{"compound": "AgCuAl2Te4", "space_group": "I-4, tetragonal", "method": "PBEsol, with HSE06's band energies", "n-type weighted mobility [cm²/(V s)]": 91, "mobility of electrons along the unique axis c of a uniaxial crystal [cm²/(V s)]": 1600}
{"compound": "CuZn2AlTe4", "space_group": "I-42m, tetragonal", "method": "PBEsol, with HSE06's band energies", "n-type weighted mobility [cm²/(V s)]": 65, "mobility of electrons along the unique axis c of a uniaxial crystal [cm²/(V s)]": 1300}
{"compound": "CuGa3P2Se2", "space_group": "P-4m2, tetragonal", "method": "PBEsol, with HSE06's band energies", "n-type weighted mobility [cm²/(V s)]": 120, "mobility of electrons along the unique axis c of a uniaxial crystal [cm²/(V s)]": 1800}